Simulation summary

1. Sc-Nb-Ru compound Sc₂NbRu₃ (space group Cmmm): r2SCAN formation energy -0.62 eV per atom
2. BiInSe₂ (bismuth indium selenide) (space group C2): r2SCAN formation energy -0.43 eV per atom
3. Al₂PS (space group P4/mmm): r2SCAN formation energy -0.58 eV per atom
4. MnGeN₂ (manganese germanium nitride) (space group I4̄2d): r2SCAN formation energy -0.41 eV per atom